{"compound": "ferroelectric orthorhombic HfO2", "system": "Mg-La pair (Mg_Hf–La_Hf), charge 0, spin 1/2, about C1 symmetry, nucleus: Hf with 7 O at 2.03 to 2.26 Å, 2.11 Å from the atom with the most spin", "method": "r²SCAN on HSE06 geometries", "remark": "the electron may be partly the host's own", "net spin on the atom (in its Voronoi cell) [electrons]": -0.016}
{"compound": "an extra Sr atom in amorphous AlN", "system": "charge +2, Fermi level at mid-gap, mean over cells' lowest sites", "method": "r²SCAN+rVV10 on r²SCAN geometries", "remark": "not checked against measurements; a learned potential made the glass; the glass settled further in some cells", "solution energy (against bulk Sr) [eV]": -0.10, "solution energy (against a free Sr atom) [eV]": -2.08}
{"compound": "monoclinic ZrO2", "space_group": "P21/c", "system": "H-La pair (H_i–La_Zr), charge +1, spin 1/2, about C1 symmetry, nucleus: Zr with 7 O at 2.01 to 2.37 Å, 2.13 Å from the atom with the most spin", "method": "HSE06", "remark": "a lower, rearranged state exists; the isotropic part is numerically unsure by about 3 MHz; the isotropic part lacks core polarization", "principal ⁹¹Zr hyperfine value (smallest in size) [MHz]": 13.7, "principal ⁹¹Zr hyperfine value (middle in size) [MHz]": 16.5, "principal ⁹¹Zr hyperfine value (largest in size) [MHz]": 18.1}
{"compound": "an As dangling bond (backed by one Al, one Ga and one In) near the interface of Al2O3 on As-terminated In0.5Ga0.5As(001)", "system": "1.1 Å into the In0.5Ga0.5As from interface 1, the upper As-terminated (001) face of In0.5Ga0.5As against Al2O3, total charge 0, reaction: As-H + H′2 → As-H′ + HH′", "method": "r²SCAN + transition-state theory with a kT/h prefactor", "remark": "one path at one site in one model; an end point may not be fully relaxed; more than one step, with one saddle converged; the path dips below its end; not checked against measurements", "log10 of the zero-point-corrected reverse rate per second (at 125 °C)": 5.4, "log10 of the zero-point-corrected reverse rate per second (at 400 °C)": 8.7}
{"compound": "clean Mo(110) + 3.6 S/nm²", "system": "recoil ejection of S from the surface, kick along the outward normal to the S atom, which has 4 S-Mo bonds to the surface and is outermost, 0.84 nm² cell at 0 K, one trajectory after a recoil of 7.057 eV", "method": "r²SCAN molecular dynamics", "gain in potential energy (at 8.44 fs) [eV]": 1.28, "gain in potential energy (at 18.48 fs) [eV]": 3.40, "gain in potential energy (at 31.91 fs) [eV]": 5.16, "gain in potential energy (at 47.54 fs) [eV]": 5.86, "gain in potential energy (at 71.92 fs) [eV]": 6.38, "gain in potential energy (at 101.64 fs) [eV]": 6.61}
{"compound": "first transition state in the aqueous cleavage of the Si-Si bond of SiH2-Si on an edge of a ten-atom cage cut from silicon and capped with H, as on a (100) face (a cluster model of silicon) by HF2⁻ with NH4⁺", "system": "3 further explicit waters, etchant at 1 mol/L, its parts already together, associative path; at this point: Si-F forms and 2 H transfers", "method": "B3LYP-D4/C-PCM", "Si-Si distance (bond to the leaving group) [Å]": 2.429, "magnitude of the imaginary frequency [cm-1]": 159, "Si-F distance (forming bond) [Å]": 2.120, "angle between the forming bond and the bond to the leaving group [degrees]": 173}
{"compound": "gas-phase abstraction Ru(MeCp)2 + O → Ru(cyclo[C(CH2)CHCHCHCH])(MeCp) + OH", "method": "PBE0-D3(BJ)//ωB97X-D3(BJ)", "remark": "the same calculation in ωB97M-V missed its lab check on activation energies; a lower saddle may exist", "activation enthalpy at 298 K (from separated reactants, triplet path) [kJ/mol]": -14.6}
{"compound": "the aqueous cleavage of the Si-O bond of Si(OSiH3)F2-OSiH3 (a cluster model of SiO2) by water", "system": "no further explicit waters, etchant at 1 mol/L, an alternative to the lowest path found, associative path", "method": "PBE0-D3(BJ)/SMD//B3LYP-D4", "remark": "this method missed its lab check", "Gibbs energy barrier at 25 °C (largest rise from the reactants or any minimum reached first) [kJ/mol]": 123.8}
{"compound": "one Se atom on freestanding h-BN monolayer with a 4-atom nanopore (one B and its 3 nearest neighbours missing)", "system": "at the transition state for passing through", "method": "r²SCAN+rVV10", "remark": "bonds of the sheet break open", "distance from the sheet's mid-plane [Å]": 0.01, "Bader charge of Se [e]": -1.01, "magnetic moment in the PAW sphere of Se [μB]": 0.00, "shortest distance from the guest Se to the sheet's B [Å]": 1.87, "largest displacement of an atom of the sheet [Å]": 0.40, "deformation energy of the sheet [eV]": 2.21}
{"compound": "aqueous cleavage of the Ge-Ge bond of Ge(OH)2-Ge on an edge of a ten-atom cage cut from germanium and capped with H, as on a (100) face (a cluster model of germanium) by water", "system": "3 further explicit waters, in pure water, direct path with no adduct", "method": "ωB97M-V/SMD//B3LYP-D4", "remark": "this method missed its lab check", "Gibbs energy of the reactant complex relative to the separated reactants (25 °C) [kJ/mol]": 8.2, "Gibbs energy of the intermediate relative to the separated reactants (with the bond broken and a new group on the center, 25 °C) [kJ/mol]": 123.2, "Gibbs energy of the second transition state relative to the separated reactants (H transfer, 25 °C) [kJ/mol]": 125.5, "Gibbs energy of the product complex relative to the separated reactants (25 °C) [kJ/mol]": 23.7}
{"compound": "dissociation of Si2Cl6* into SiCl2SiCl3* and Cl* on the Si-terminated NiSi2(111) surface precovered with 15.6 Si atoms/nm²", "system": "1.15 nm² cell", "method": "r²SCAN+rVV10//rev-vdW-DF2", "remark": "the same calculation in rev-vdW-DF2 missed its lab check on clean surfaces' barriers", "activation barrier from the adsorbed reactant [eV]": 0.64, "energy of the transition state relative to the gas-phase reactant [eV]": 0.17}
{"compound": "amorphous In-Ga oxide (In:Ga = 1:2)", "system": "O atom (bonded to 1 In and 2 Ga at 1.85 to 2.17 Å), defect-free, quenched sample 4", "method": "HSE06 on r²SCAN geometries", "remark": "such values missed their lab check; a learned potential made the glass", "quadrupole coupling C_Q of ¹⁷O [MHz]": 5.35}
{"compound": "the reaction CH2CCHN* → CH2CCN* + H* on Al/Cu-terminated θ-CuAl2(101)", "method": "rev-vdW-DF2", "remark": "the surface itself rearranges", "C-H distance in the transition state (breaking bond) [Å]": 1.60, "magnitude of the transition state's imaginary frequency (rigid slab) [cm-1]": 846, "net Bader charge on the adsorbate in the transition state [e]": -2.71, "zero-point correction to the forward barrier [eV]": -0.19}
{"compound": "MgZnO2(Pmc21):Ce_Mg 12.5%, 2.6×10²¹ cm⁻³", "system": "ordered alloy, periodic array of neutral dopants, at the undoped r2SCAN lattice, no spin-orbit coupling", "method": "TASK on r²SCAN geometries", "remark": "not checked against measurements", "Fermi level above the conduction band edge (undoped host with as many electrons in rigid bands) [eV]": 1.484, "density of states at the Fermi level (undoped host with as many electrons in rigid bands) [per eV per cm³]": 3.4e+21}
{"compound": "GaAs", "system": "H-vacancy pair (H_i–v_As), net spin 1 μB at charge +1 and 0 μB at charge 0", "method": "HSE06", "remark": "one charge is never the lowest (negative U); such values missed their lab check", "relaxation energy (charge 0, from the geometry of charge +1) [eV]": 0.79}
{"compound": "a-In-Zn-O (cation ratio In:Zn = 1:2)", "system": "O atom (bonded to 2 In and 2 Zn; 3.91 Å from the defect) at interstitial H (charge -1; as H on metal; nearest metals Zn at 1.6 Å, Zn at 1.7 Å, Zn at 3.2 Å, Zn at 3.2 Å and Zn at 3.2 Å)", "method": "HSE06 on r²SCAN geometries", "remark": "such values missed their lab check; a learned potential made the glass; usually not the lowest form at this charge", "quadrupole coupling C_Q of ¹⁷O [MHz]": 1.83}
{"compound": "Cl-doped Σ3 (112)[1-10] symmetric tilt grain boundary in bcc W", "system": "one solute atom per 0.74 nm²", "method": "r²SCAN", "remark": "only its sign was checked against measurements", "Rice-Wang change in the work of separation per solute atom (negative if embrittling) (solute left where the cleavage finds it) [eV]": -5.89, "change in the work of separation per area (solute left where the cleavage finds it) [J/m²]": -1.28}
{"compound": "H interstitial in an amorphous In-Sn mixed oxide (In:Sn = 9:1 by moles of metal)", "system": "153-atom sample no. 6", "method": "DD-PBE0", "remark": "a learned potential made the glass; the activation energy is too high, to judge by measurements on In-Ga-Zn oxides", "long-range migration barrier from the deepest site (charge +1) [eV]": 1.47}
{"compound": "bare RuO2(110)", "system": "ordered monolayer of the carboxylic acid C9H18O2 (R-COOH → RCOO* + H*, R = octyl, H* on a surface anion), 5.1 molecules per nm², 2 per cell", "method": "BEEF-vdW on rev-vdW-DF2 geometries", "remark": "not checked against measurements; r2SCAN+rVV10's magnetism here may be an artefact", "work function of the uncoated surface [eV]": 5.78}
{"compound": "CH3O adsorbed on Ru(0001) precovered with 1.3 dmpd per nm²", "system": "1.59 nm² cell, dmpd: 2,4-dimethylpentadienyl", "method": "RPBE//rev-vdW-DF2", "remark": "the same calculation in rev-vdW-DF2 missed its lab check on clean surfaces; the clean surface's cell may differ in width", "change in adsorption energy from the clean surface (positive if weaker) [eV]": 0.15}
{"compound": "pristine Cu(100)", "system": "ordered monolayer of the phosphonic acid C12H24F3O3P (R-PO(OH)2 → RPO3H* + ½ H2, R = 12,12,12-trifluorododecyl), 4.51 molecules per nm², 2 per cell", "method": "rev-vdW-DF2", "number of gauche bonds in the tails [per cell]": 0, "mean number of bonds to the surface [per molecule]": 3.5, "mean bond length from the molecule's O to the surface's Cu [Å]": 2.17}
{"compound": "surface reaction ZrCl4* + AlI3* → AlClI3* + ZrCl3* on Al-terminated D0_23-ZrAl3(110)", "method": "RPBE//rev-vdW-DF2", "remark": "a lower path, on which other bonds change too, may exist; a much lower path may exist; further bonds break past the saddle", "activation barrier from the separately adsorbed reactants [eV]": 2.22}
{"compound": "a-TiSi2O6", "system": "one Xe atom", "method": "rev-vdW-DF2 on r²SCAN+rVV10 geometries", "remark": "not checked against measurements; a learned potential made the glass", "barrier to permeation (highest point of the easiest path through the glass, relative to the free gas, median over 5 cells) [eV]": 2.71}
{"compound": "hydroxylated cubic bixbyite In2O3(111) (3.4 bridging OH/nm²)", "system": "C atom (in C2H6Ga; bonded to 3 H and Ga; C-Ga 1.95 Å) of the adsorbed product of the step O-H* + GaMe3 → O-GaMe2* + CH4, coverage 0.56 per nm²", "method": "HSE06 ΔSCF on r²SCAN+rVV10 geometries", "remark": "its lab check passed, but had no case like this; the product may have lower forms", "core-level C 1s binding energy (from the vacuum level of the adsorbate-free surface, calibrated to one measured line) [eV]": 287.72}